{"formula": "CoGaZr4", "sg": "I422, tetragonal", "xc": "MACE-MPA-0 (machine-learned potential)", "remark": "doubtful: the cell and its end members may not have kept one structure", "mixing energy relative to Zr2Co and Zr2Ga in the I4/mcm structure [meV/atom]": 40.21}